Calculated properties

rVV10 gives a sheet of GeBi2Te4 in R3m (1 layer) (remark: doubtful) an electron affinity χ of 4.48 eV.

Measurements on CuGaSe2 (I-42d) find an electron affinity of 4 eV. HSE06+D3(BJ) predicts that the (110) surface plane of chalcopyrite CuGaSe2 in I-42d (film 3.9 angstroms in thickness) has an electron affinity χ of 3.30 eV.

DFT-LDA predicts that the (110) surface plane of chalcopyrite MgSiAs2 in I-42d (film 10.5 angstroms in thickness) has an electron affinity χ of 4.47 eV.

HSE06@PBE gives the (010) surface plane of Cd3Se2S in Cmc2_1 (film 11.0 angstroms in thickness) an electron affinity χ of 4.31 eV.

DFT-LDA predicts that a sheet of SnGeSeTe in Pmc21 (3 layers) (remark: doubtful) has an electron affinity χ of 3.99 eV.

Measurements on Al2O3 (phase not stated) find an electron affinity of 1 eV. DFT-LDA gives the (100) surface plane of Rh2O3(II)-type Al2O3 (film 10.6 angstroms in thickness) an electron affinity χ of 2.44 eV.

DFT-LDA gives a free-standing 2D crystal of CdTiCl6 in C2 (2 monolayers) an electron affinity χ of 6.06 eV.

revTPSS predicts that the (10-10) surface plane of LiBaBi in P-62m (film 14.5 angstroms in thickness) has an electron affinity χ of 2.01 eV.

PBEsol+D3 predicts that the (001) surface plane of alpha-Sn (hydrogen-terminated film, 8.2 Å thick) has an electron affinity χ of 4.03 eV.

DFT (PBEsol) gives the (10-10) surface plane of 4H-SiC (hydrogen-terminated film, 8.0 Å thick) an electron affinity χ of 2.37 eV.

HSE06+D3(BJ) predicts that a (10-11)-oriented slab of Te (thickness ~10 Å, Se replacing the outermost Te atoms) (remark: doubtful: the step to a band edge, which was taken from another method's bands, may not hold here) has an electron affinity χ of 4.75 eV.

r2SCAN+D4 gives a neutral S vacancy (next to 3 Cd and 1 In) in a sheet of CdInAlS4 (28-atom cell) (remark: doubtful) an electron affinity χ of 3.68 eV.

When Lu2O3 (Ia-3) is measured, the electron affinity is 2 eV. HSE06@PBE gives the (0001) surface plane of Lu2O3 in P-3m1 (film 16.9 angstroms in thickness) an electron affinity χ of 2.09 eV.

DFT (PBEsol) gives the (11-20) surface plane of ordered In0.4Ga0.6As in R3m (film 6.2 angstroms in thickness) an electron affinity χ of 4.72 eV.

When Ta2O5 (phase not stated) is measured, the electron affinity is 3.3 eV. PBE0@PBE gives the (010) surface plane of Ta2O5 in Pmmn (film 19.5 angstroms in thickness) an electron affinity χ of 3.66 eV.

DFT (PBE) predicts that the (11-20) surface plane of Al2CTe in R3m (film 3.6 angstroms in thickness) has an electron affinity χ of 3.53 eV.

DFT (PBEsol) gives the (010) surface plane of ordered CsK0.5Rb0.5S3 in Cm (film 15.3 angstroms in thickness) an electron affinity χ of 3.08 eV.

In experiments on PbS (Fm-3m), the electron affinity is 4.6 eV (300 K). DFT (PBEsol) gives the (001) surface plane of galena (PbS) (film 8.9 angstroms in thickness) an electron affinity χ of 3.58 eV.

r2SCAN+D3(BJ) gives a free-standing 2D crystal of ZrSn3Se8 in P-3m1 (thickness 1 layer) an electron affinity χ of 5.81 eV.

HSE06@PBE predicts that the (111) surface of cubic SrF2 in Fm-3m (16.9 Å film) has an electron affinity χ of 1.12 eV.

HSE06 hybrid DFT predicts that the (11-20) surface plane of Pb3S2Se in P-3m1 (film 8.4 angstroms in thickness) has an electron affinity χ of 3.17 eV.

DFT-LDA predicts that a free-standing 2D crystal of ZnPbCl6 has an electron affinity χ of 6.49 eV.

r2SCAN meta-GGA predicts that the (100) surface plane of GaInAlN3 in C2/m (film 22.5 angstroms in thickness) has an electron affinity χ of 6.43 eV.

DFT-LDA predicts that a free-standing 2D crystal of ordered W0.5Mo0.5Se2 in Cc (thickness 1 layer) has an electron affinity χ of 3.85 eV.

Measurements on TiO2 (phase not stated) find an electron affinity of 4.1 eV. DFT (PBE) predicts that the (001) surface of TiO2(B) in C2/m (12.5 Å film) has an electron affinity χ of 4.40 eV.

HSE06@PBE predicts that a free-standing 2D crystal of ordered Sn0.5Ge0.5Se in Pmc2_1 (thickness 1 layer) (remark: doubtful) has an electron affinity χ of 3.07 eV.

DFT (PBEsol) predicts that a (10-10) film of AlAs (about 14 Å thick, with N for the outermost As) has an electron affinity χ of 3.92 eV.

DFT (PBE) gives the (11-20) surface plane of CuPt-type GaAs0.5Sb0.5 (film 4.2 angstroms in thickness) an electron affinity χ of 3.82 eV.

HSEsol gives the (100) surface of TiBrCl in P4/nmm (11.5 Å film) an electron affinity χ of 3.07 eV.

PBE+D3(BJ) gives the (11-20) surface plane of wurtzite MgSe in P6_3mc (film 10.6 angstroms in thickness) an electron affinity χ of 3.33 eV.

As measured, SiO2 (amorphous) has an electron affinity of 0.9 eV (300 K, approximate). HSE06@PBE predicts that the (100) surface plane of stishovite (SiO2) in P4_2/mnm (film 10.6 angstroms in thickness) has an electron affinity χ of 3.44 eV.

DFT (PBEsol) predicts that the (010) surface of GeSi3C in Cm (3.5 Å film) has an electron affinity χ of 4.33 eV.